Computed values

Formula, Space group, Functional, Remark, Result
ordered PbSe0.8Te0.2, "C2/m, monoclinic", r2SCAN, without LO-TO splitting, highest Γ-point phonon frequency 134 cm⁻¹
KSi, "P3m1, trigonal", r2SCAN+D3(BJ), -, formation energy per atom 0.0 eV/atom
TiCuAl3, P3m1, PBEsol, -, computed VBM–CBM gap 0.0 eV
Pb2Ge3C, "Imm2, orthorhombic", MS-PBEl, -, electronic density of states near the Fermi level (within about 0.2 eV) 0.348 states/eV per atom